Calculations on the gas-phase dissociative electron attachment e⁻ + MgFCl → MgCl + F⁻ with ωB97M-V//ωB97X-D3(BJ) (remark: not checked against measurements) yield a thermochemical threshold E_th(0 K) of 2.66 eV.
Calculations on dissociative ionization of gaseous WOF2 into WOF + F⁺ + 2 e⁻ by electron impact with ωB97M-V//ωB97X-D3(BJ) (remark: not checked against measurements) yield a thermochemical threshold E_th(0 K) of 23.63 eV.
With r²SCAN-D4//ωB97X-D3(BJ), we obtain for dissociative electron attachment to gas-phase AsCl2Br yielding Br⁻ and AsCl2 (remark: not checked against measurements) a thermochemical threshold E_th(0 K) of -0.69 eV.
With ωB97M-V//ωB97X-D3(BJ), we obtain for the gas-phase dissociative electron attachment e⁻ + La(iPrCp) → La + iPrCp⁻ (remark: not checked against measurements; a ground state's spin is unsure; spin-contaminated; an atom's spin-orbit lowering may be too small) a thermochemical threshold E_th(0 K) of 2.32 eV.
With B2GP-PLYP-D3(BJ)//ωB97X-D3(BJ), we obtain for the gas-phase dissociative ionization e⁻ + ZnMe(iPr) → ZnMe⁺ + iPr + 2 e⁻ (remark: not checked against measurements) a thermochemical threshold E_th(0 K) of 9.84 eV.
With r²SCAN-D4//ωB97X-D3(BJ), we obtain for the gas-phase dissociative electron attachment e⁻ + SnMe2Br2 → SnMe2Br⁻ + Br (remark: not checked against measurements) a thermochemical threshold E_th(0 K) of 1.17 eV.
With ωB97M-V//ωB97X-D3(BJ), we obtain for the gas-phase DI channel e⁻ + Si(CF3)F2 → 2e⁻ + Si(CF3)F⁺ + F (remark: not checked against measurements) a thermochemical threshold E_th(0 K) of 14.53 eV.
Calculations on the gas-phase dissociative electron attachment e⁻ + n-C3F7I → C2F5⁻ + CF2I (parent molecule: heptafluoro-1-iodopropane) with B2GP-PLYP-D3(BJ)//ωB97X-D3(BJ) (remark: not checked against measurements) yield a thermochemical threshold E_th(0 K) of 1.78 eV.
Calculations on the gas-phase dissociative electron attachment e⁻ + Ga(NEt2) → Ga⁻ + NEt2 with CCSD(T)//ωB97X-D3(BJ) (remark: not checked against measurements; an atom's spin-orbit lowering may be too small) yield a thermochemical threshold E_th(0 K) of 2.92 eV.
Calculations on the gas-phase dissociative ionization e⁻ + WCl5(NEtMe) → WCl4(NEtMe)⁺ + Cl + 2 e⁻ with r²SCAN-D4//ωB97X-D3(BJ) (remark: not checked against measurements) yield a thermochemical threshold E_th(0 K) of 9.96 eV.
With ωB97M-V//ωB97X-D3(BJ), we obtain for the gas-phase dissociative ionization e⁻ + HfCl3(OMe) → HfCl3 + OCH3⁺ (rearranged) + 2 e⁻ (remark: not checked against measurements) a thermochemical threshold E_th(0 K) of 12.51 eV.
Calculations on dissociative electron attachment to gas-phase WSCl4 yielding Cl⁻ and WSCl3 with CCSD(T)//ωB97X-D3(BJ) (remark: not checked against measurements; some of this molecule's thresholds have a large triples correction) yield a thermochemical threshold E_th(0 K) of -0.63 eV.